Simulation summary

[r2SCAN+rVV10] Sn2Se3 (space group P-3m1): ρ = 6.01 g/cm³, energy above the lowest-energy combination of other phases = 24 meV per atom, cohesion energy = 3.41 eV atom⁻¹, Fermi-level density of states = 0.32 per eV per atom
[r²SCAN] Al₃BS₆ (space group P6₃), (0001) slab: E_surf = 0.3 J/m2
[r2SCAN+rVV10] Cs₂SnH₂F₄ (space group I4/mmm): magnetic moment per atom = 0.0 μB per atom
[r2SCAN with independent particles and HSE06's gap, where absorption reaches 1 per μm] HgTi₂O₅ (space group P1̄), gap: HSE06, wavelength: 589, thickness: 500 (remark: by direct transitions alone, 0.29 eV above the indirect gap): photon energy at which the absorption coefficient reaches 1 μm⁻¹ = 4.52 eV